Crystal  Case  Theory  Remark  Result
the aqueous cleavage of the Si-O bond of Si(OH)2F-OSiH3 (a cluster model of SiO2) by acid hydrolysis with H3O⁺  2 further explicit waters, etchant at 1 mol/L, an alternative to the lowest path found, associative path  DLPNO-CCSD(T)/CBS//B3LYP-D4 plus ωB97M-V/SMD solvation  this method missed its lab check; the vibrations don't confirm a saddle; probably too high, as the hydronium must stay beside the bond  Gibbs free energy of activation ΔG‡ at 25 °C for the greatest climb from the reactants or any previously reached minimum 89.0 kJ mol⁻¹
Si–N bond cleavage in Si(NH₂)₃-NHSi(CH₃)₃ (a cluster model of SiCN) by F⁻ in aqueous solution  3 further explicit waters, etchant at 1 mol/L, associative path  PBE0-D3(BJ)/SMD//B3LYP-D4  this method missed its lab check; ωB97M-V's Si-N barriers are far below those from measured etch rates  Gibbs free energy of activation ΔG‡ at 25 °C for the greatest climb from the reactants or any previously reached minimum 79.9 kJ mol⁻¹; log10(k_Eyring/s⁻¹) per bond at 25 °C with 1 mol/L etchant -1.2